Calculations on Fe8SbAs3 in I4mm with DFT (PBEsol) yield a mixing enthalpy with respect to P4/nmm Fe2As and P4/nmm Fe2Sb of 48.48 meV/atom and a Hill-averaged Poisson ratio of 0.396.